Calculated properties

- CsInOS in Pmm2: PW91 (remark: doubtful: it includes the strain energy of another functional's geometry) formation energy from the elements -1.09 eV atom⁻¹
- Pb2HfSnO6 in P4/mmm, no. 123: MACE-MPA-0 (machine-learned potential) formation energy from the elements -2.11 eV atom⁻¹
- Zr2SnTiO8 in I-42m, no. 121: r²SCAN formation energy from the elements -3.08 eV atom⁻¹
- LaMn3Si2 in P6/mmm, no. 191, magnetic ordering: ferromagnetic: PBE (remark: doubtful: it includes the strain energy of another functional's geometry) formation energy from the elements -0.36 eV atom⁻¹
- CdMnZnSe3 in Imm2: PBEsol (remark: not the ground state) formation energy from the elements -0.47 eV atom⁻¹
- Ga3As2Sb in P3m1, no. 156: MACE-MPA-0 (machine-learned potential) formation energy from the elements -0.26 eV atom⁻¹
- NiAl2B6 in C2/m, no. 12: MACE-MPA-0 (machine-learned potential) formation energy from the elements 0.00 eV atom⁻¹
- Pt2Cu2InAl in P-6m2: PBE formation energy from the elements -0.37 eV atom⁻¹
- Hf3TaSe7Te in P3m1, no. 156: PBEsol (remark: doubtful: it includes the strain energy of another functional's geometry) formation energy from the elements -1.08 eV atom⁻¹
- ordered InSe0.75S0.25 in P-3m1, no. 164, P-3m1-type order, 0% pairs of dissimilar atoms: rev-vdW-DF2 formation energy from the elements -0.51 eV atom⁻¹
- ZrTiO4 in P4/mmm: PBE+D3(BJ)-ATM formation energy from the elements -3.08 eV atom⁻¹; vs expt.: ZrTiO4 (Pbcn): formation enthalpy -2024.1 kJ/mol, or -3.4964 eV/atom (298 K)
- Ba2ZrTaO6 in P4/mmm, no. 123: r²SCAN formation energy from the elements -3.41 eV atom⁻¹
- ZnSn3O4 in P4mm, no. 99: LAK (remark: doubtful: it includes the strain energy of another functional's geometry) formation energy from the elements -1.43 eV atom⁻¹
- GaAlSb2 in P-4m2: PBEsol formation energy from the elements -0.11 eV atom⁻¹
- MoZrN2 in P4/mmm, no. 123: RPBE formation energy from the elements -0.73 eV atom⁻¹
- Li6TiMn2F18 in P-3m1: PBE+U formation energy from the elements -3.07 eV atom⁻¹